1. thermal MoCp2Cl2/H2 ALD of Mo on Mo(110), doses: 10 Pa for 2 s then 100 Pa for 10 s, with 5 s purges: a mean-field microkinetic model on rev-vdW-DF2 (worse than guessing on published processes) (remark: this model missed its lab check; the precursor already loosens a ligand as it lands; the model has no sink for the precursor's carbon, so any that stays limits growth; no growth of Mo, with solid C favoured; that may be false, as this functional puts deposition too far uphill) net Mo GPC at 100 °C 0.00 atoms/nm²
2. thermal ALD of MoSi2 on Si-terminated hexagonal MoSi2(10-11) from MoBr4, then SiHCl3, then H2, doses: 10 Pa for 2 s then 100 Pa for 10 s then 100 Pa for 10 s, with 5 s purges: a mean-field microkinetic model on RPBE//rev-vdW-DF2 (worse than guessing on published processes) (remark: this model missed its lab check; growth from the precursor alone may be false; some by-products' volatility is assumed; saturation is unsure, as dense layers rebuild the surface; no growth of MoSi2; that may be false, as this functional puts deposition too far uphill) net Mo GPC at 100 °C 0.00 atoms/nm², net Si GPC at 100 °C 0.00 atoms/nm², net Mo GPC at 200 °C 0.00 atoms/nm², net Si GPC at 200 °C 0.00 atoms/nm², net Mo GPC at 300 °C 0.027 atoms/nm², net Si GPC at 300 °C -0.0070 atoms/nm²
3. MoI4/(CH3)3CNH2 thermal ALD of Mo2N on Mo/N-terminated β-Mo2N(001), doses: 10 Pa for 2 s then 100 Pa for 10 s, with 5 s purges: a mean-field microkinetic model on optB88-vdW//rev-vdW-DF2 (worse than guessing on published processes) (remark: this model missed its lab check; the model lacks some of a nitride's states, so a lack of growth may be false; growth from the precursor alone may be false; unlimited, CVD-like growth from an endless supply of gas, off the film's composition; not yet steady) net Mo GPC at 300 °C 0.33 atoms/nm², net N GPC at 300 °C 0.00 atoms/nm²
4. thermal ALD of Mo5Si3 on Si-terminated Mo5Si3(110) from MoCl5, then SiH4, doses: 10 Pa for 2 s then 100 Pa for 10 s, with 5 s purges: a mean-field microkinetic model on RPBE//rev-vdW-DF2 (worse than guessing on published processes) (remark: this model missed its lab check; some by-products' volatility is assumed; no growth of Mo5Si3; that may be false, as this functional puts deposition too far uphill) net Mo GPC at 100 °C 0.00 atoms/nm², net Si GPC at 100 °C 0.00 atoms/nm²